According to r2SCAN+rVV10, one monolayer of PbGeSe2 in the SnS structure type, oriented with Ge,Se above and Pb,Se below (geometry optimization started from a polar phase) (remark: not checked against measurements; another form is lower than the polar one) has a minimum bond length d(Pb–Se) for Pb in 5-fold coordination of 2.77 Å, a longest Pb-Se distance for 5-coordinate Pb of 3.20 Å, a minimum bond length d(Ge–Se) for Ge in 5-fold coordination of 2.53 Å and a longest Ge-Se distance for 5-coordinate Ge of 3.47 Å.